{"compound": "tetragonal Nb4SiTe4", "space_group": "P4/mcc, no. 124", "method": "r²SCAN+rVV10", "net magnetization [Bohr magnetons per atom]": 0.0}
{"compound": "tetragonal ordered Ga0.5Al0.5P", "space_group": "P-4m2, no. 115", "method": "r2SCAN", "ΔE_f [eV/atom]": -0.6}
{"compound": "hexagonal HfMnP", "space_group": "P-62m, no. 189", "method": "PBEsol", "atomic volume [Å³/atom]": 14}
{"compound": "tetragonal potassium metagallate", "space_group": "I-42d, no. 122", "method": "HSE06", "calculated bandgap energy [eV]": 4.8}